Formula  Symmetry  System  Functional  Remark  Result
Mg6Tl2N  Fm-3m, No. 225  -  DFT (PBEsol)  -  volume 19 Å³/atom
Ba2ScTiO6  Fm-3m  -  SevenNet-l3i5 (machine-learned potential)  -  formation energy -3.0 eV/atom
SnGe4  Imma, No. 74  (100) in-plane biaxial strain of +2.4%, no out-of-plane cell relaxation  PET-OMat-S (machine-learned potential)  -  lowest optical phonon at the zone centre (negative if imaginary) 46.56 cm⁻¹
In2GaF5  I4mm, No. 107  ε_[110] = +2%, uniaxial  vdW-DF3-opt1  -  calculated band gap 2.6 eV
Sr2Mn3As2O2  I-4m2, No. 119  -  DFT (r2SCAN)  -  lowest optical phonon at the zone centre (negative if imaginary) 82.89 cm⁻¹
MgBeO2  Pmc21, No. 26  -  DFT (r2SCAN)  -  density 2.969 g/cm³; mean distance to the nearest neighbour 1.730 Å; mean distance from Be to its 4 nearest neighbours 1.689 Å; mean distance from Mg to its 4 nearest neighbours 1.951 Å
MoFe2GaN  P4/mmm, No. 123  -  DFT (PBEsol)  -  density of states within about 0.2 eV of the Fermi level 0.566 states/eV per atom; spin polarisation near the Fermi level -36.23 %; shear modulus (Hill average) 120.2 GPa; Young's modulus (Hill average) 306.3 GPa; elastic constant C11 408.2 GPa; elastic constant C12 136.9 GPa
Mg3Sn2ZnO6  Pm, No. 6  -  rVV10  doubtful  mean electron effective mass 0.69 m_e